{"formula": "cristobalite SiO2(001) surface", "sg": "#92", "case": "10.3 Å thin film", "xc": "HSE06@PBE", "calculated bandgap energy [eV]": 5.71, "measured": "bulk SiO2 (phase not stated): band gap 9.0 eV (indirect)"}